Formula & Space group & Functional & Remark & Result \\
\hline
Ca$_{3}$IrO$_{6}$ & #225 & PBEsol+SOC & - & magnetic moment 0.00 μ_B/atom \\
Ba$_{2}$CoCuN$_{2}$ & #47 & PBEsol & doubtful: two programs disagree under PBEsol & ΔE$_{f}$ -0.42 eV/atom \\
Fe$_{3}$GaAl$_{2}$ & #123 & MS-PBEl & - & calculated bandgap 0.00 eV \\
BaAl$_{2}$TiO$_{6}$ & #155 & G0W0+BSE & - & refractive index at 589 nm including excitonic effects 2.340 \\